{"formula": "Ga2AlPSb2", "sg": "P3m1", "case": "biaxially strained by -2% in the (10-10) plane", "xc": "DFT-r2SCAN", "computed band gap [eV]": 0.00}
{"formula": "ordered ZnS0.5Te0.5", "sg": "P3m1", "xc": "PBE0-1/3", "computed band gap [eV]": 2.50, "experiment": "ZnS0.5Te0.5 (alloy): band gap = 2.36 eV"}
{"formula": "MgLa2SiO6", "sg": "R-3", "xc": "HSE06+BSE", "n at 589 nm including e–h interaction": 2.141}
{"formula": "ZrS2 (zirconium disulfide)", "sg": "Pca21", "xc": "DFT-r2SCAN", "minimum optical phonon frequency ω_min at the Γ point (imaginary modes negative) [cm^-1]": 92.02}